DFT results

PBEsol + a wind-force scattering model predicts that the jump of one host Os atom into a neighboring Os vacancy in Os2Al3 (I4/mmm) (3.11 Å jump with fractional vector 0, -1, 0) (remark: the same calculation in r2SCAN missed its lab check; its sign is often wrong in transition metals) has an electromigration wind-force coefficient K, Z*_wind × ρ, with j parallel to the jump vector (negative = force in the direction of electron flow) of -482 μΩ cm.

r2SCAN + a wind-force scattering model predicts that the Ni solute–vacancy exchange jump into a neighboring Ta site of Ta (tantalum metal) (Im-3m, No. 229) (2.86 Å jump with fractional vector 0.5, 0.5, 0.5) (remark: this method missed its lab check; its sign is often wrong in transition metals) has an electromigration wind-force coefficient K, Z*_wind × ρ, with j parallel to the jump vector (negative = force in the direction of electron flow) of 71 μΩ cm.